We ran PET-OMAD-S (machine-learned potential) on SnPbSeS (space group I-4m2, no. 119) (remark: doubtful: the cell and its end members may not have kept one structure) and found that its mixing energy relative to SnPbSe2 and SnPbS2 in the P4/mmm structure is 6.456 meV/atom.